{"formula": "interstitial H near the interface of HfSiO4 on Si(001)", "case": "6.8 Å into the amorphous HfSiO4 from interface 1, the upper (001) face of Si against HfSiO4, bonded to 1 O at charge +1, bonded to 1 Hf at charge -1", "xc": "HISS", "remark": "one site in one model; the same calculation in HSE06 missed its lab check", "ε(+1/-1) − E_VBM, Si [eV]": 1.08}